r2SCAN gives Mn solute at the bcc Mo Σ5 (001) twist grain boundary (solute swapped for a Mo atom 0.4 Å from the plane of the boundary, one per 0.99 nm² of boundary area) (remark: this method missed its lab check) a segregation energy from substitutional solution in bulk molybdenum (negative when the solute is bound) of -0.45 eV.
RPBE predicts that Pd-segregated Mo(110)/TiN(001) coincidence interface (areal solute density 1/0.84 nm⁻², commensurate 12:10 surface cells, θ = 26.2°, ε(TiN) = -1.9%, -4.1%) (remark: not checked against measurements; an idealized interface, with no sites tried inside the TiN) has a min E_seg vs. substitutional solute in bulk Mo (E_seg < 0: segregation favored) of -1.22 eV.
RPBE gives hafnium at the coincidence-lattice interface between the (110) face of Mo and the (0001) face of Ru (Γ = 1/1.05 atoms/nm², 15:16 interface supercell, twisted by 24.7°, Ru lattice strained 3% and 0.9%) (remark: not checked against measurements; an idealized interface, with no sites tried inside the Ru) a min E_seg vs. substitutional solute in bulk Mo (E_seg < 0: segregation favored) of -0.32 eV.